DFT results

Compound, Symmetry, Case, Functional, Remark, Result
gaseous Rh(CO)(PF3), -, name: carbonyl(trifluorophosphine)rhodium, ωB97M-V//ωB97X-D3(BJ), spin-contaminated, share of the orbital emptied by vertical ionization that lies outside the free atoms' occupied shells 7 %; root-mean-square radius of the orbital emptied by vertical ionization 1.7 Å
clean NiAl(110), -, "C atom (bonded to 3 H and C) of intact adsorbed acetic acid, surface coverage 1.08 nm⁻²", r2SCAN ΔSCF on r2SCAN+rVV10 geometries, "not checked against measurements; at best metastable, as a reacted form is lower", "initial-state part of the C 1s shift (relative to C bonded to 3 H and C in gaseous AcOH, after adding the adsorbate-free surface's work function) 1.41 eV"
gaseous AlH2(OH2), -, name: aquadihydridoaluminium, ωB97X-D3(BJ), -, Hirshfeld charge on the Al atom 0.12 e; Hirshfeld charge on each lone H on the central Al -0.19 e; Hirshfeld charge on the aqua ligand 0.26 e; Hirshfeld spin population on the Al atom 0.84; Hirshfeld spin population on each lone H on the central Al 0.06; Hirshfeld spin population on the aqua ligand 0.04
RhI3 adsorbed on Si-terminated MnP-type RhSi(011) (axes b < a < c), -, -, RPBE//rev-vdW-DF2, the same calculation in rev-vdW-DF2 missed its lab check, "adsorption energy (negative if bound) -3.49 eV; formation energy (against Rh(s), HI(g) and H2(g)) -2.76 eV"
gas-phase dissociative electron attachment e⁻ + Hf(OiPr)3 → Hf(OiPr)2 + OiPr⁻, -, -, r2SCAN-D4//ωB97X-D3(BJ), not checked against measurements, thermochemical threshold energy at 0 K 3.59 eV
CCCCO* → CCC* + CO* on Mo(110), -, -, r2SCAN+rVV10//rev-vdW-DF2, not checked against measurements, reaction energy (each species adsorbed separately) -0.50 eV
amorphous indium gallium zinc oxide with an atomic ratio of In:Ga:Zn = 1:2:1, -, "In atom (neighbours O at 2.06, 2.10, 2.12, 2.16, 2.40 and 2.64 Å; nearest metal Ga at 3.18 Å; 4.85 Å from the defect) at an O vacancy (charge +1; the missing O was bonded to 1 In, 1 Ga and 1 Zn; nearest metals Ga at 1.9 Å, Zn at 2.0 Å, In at 2.9 Å, Ga at 3.1 Å and Ga at 3.2 Å)", LAK on r2SCAN geometries, a learned potential made the glass; this form is never the stable one in HSE06, net s spin on the atom (in its PAW sphere) 0.002 electrons; net p spin on the atom (in its PAW sphere) 0.001 electrons; net d spin on the atom (in its PAW sphere) 0.001 electrons
beta-silicon nitride, -, "phosphorus replacing nitrogen, N site in a shell of 3 Si, mean radius 1.74 Å, charge states -1 and -2 with net moments of 1 μB and 0 μB respectively, the -1 state being metastable", DD-r2SCAN + one-dimensional multiphonon theory with HSE06 coupling, "one charge is never the lowest (negative U); depends on where the coupling is taken; such values missed their lab check badly, and real capture can be far faster", direct multiphonon capture cross-section at 300 K (electron capture at charge -1) 1.8e-20 cm²
trichromium silicide (Cr₃Si), No. 223, "randomly distributed Cr_Si substitutional defects, c = 6.2/100 per lattice site, or 25% relative to Si sites only, static ions, directional average", LDA + Kubo-Greenwood on PBEsol geometries, not checked against measurements, residual resistivity 75.3 μΩ cm; residual resistivity per defect concentration 12 μΩ cm per % of sites
F-43m 3C-SiC with 0.926% In occupancy of the C site (4.5×10²⁰ cm⁻³), -, "periodically repeated neutral dopants, lattice constants fixed at the undoped r2SCAN values, no SOC", LAK on r2SCAN geometries, not checked against measurements, "dopant scattering potential for holes (rms matrix element times cell volume, between states 0.48 Å⁻¹ apart and 0.05 eV from the band edge) 74 eV Å³"
bare Pt(111), -, "reaction HfCp2Me2 → C12H15Hf* + H* (by C-H scission; HfCp2Me2 = bis(cyclopentadienyl)dimethylhafnium), 1.07 nm² cell", optB88-vdW//r2SCAN+rVV10, "r2SCAN+rVV10 missed its lab check on barriers; a lower, reacted state exists; its electronic state is in doubt", activation barrier (from the adsorbed state) 0.43 eV
the gas-phase dissociative ionization e⁻ + BCl3(PH3) → BCl3 + PH3⁺ + 2 e⁻, -, -, ωB97M-V//ωB97X-D3(BJ), not checked against measurements, thermochemical threshold energy at 0 K 10.01 eV
"Si(100)-(2×1), with one Cl on each dimer atom", -, "surface Cl atom (bonded to Ga of the adsorbate; 2.6 Å above the adsorbate-free surface's top heavy atom) beside reacted GaMe3 (split into C2H6ClGa (with Cl from the slab, with no bond to the surface) and CH3 (on Si)), coverage 0.85 per nm²", PBEsol ΔSCF on r2SCAN+rVV10 geometries, "its lab check passed, but had no case like this; other products may be lower", "core-level Cl 2p3/2 binding energy (from the vacuum level of the adsorbate-free surface, calibrated to one measured line) 203.84 eV"
pristine Co(0001), -, "reaction H2 → H* + H*, 0.84 nm² supercell", RPBE//r2SCAN+rVV10, not checked against measurements, reaction energy (from the separated reactants to the adsorbed products) -0.71 eV
wurtzite gallium nitride, No. 186, "aluminum diffusing interstitially, path: the lowest for long-range travel within one plane, charge +3", DFT-PBEsol, not checked against measurements, lowest principal value of the saddle's elastic dipole less the ground state's orientation average (positive if it expands the crystal) 2.1 eV; middle principal value of the saddle's elastic dipole less the ground state's orientation average (positive if it expands the crystal) 7.5 eV; highest principal value of the saddle's elastic dipole less the ground state's orientation average (positive if it expands the crystal) 12.5 eV
"Ge(SiH₃)(OH)₂-SiH₃ + HO₂⁻ reaction in aqueous solution (Ge–Si bond oxidation, SiGe cluster model)", -, "with 2 extra water molecules treated explicitly, 1 mol L⁻¹ etchant, oxidation via a multistep mechanism", r2SCAN-D4/SMD//B3LYP-D4, "this method missed its lab check; the change with temperature is unreliable; another path, with a much lower barrier, may be taken instead; ωB97M-V's barriers for Ge and SiGe are far above those from measured etch rates", "log10 of the Eyring rate per bond in s⁻¹ (80 °C, 1 mol/L of etchant) 6.7"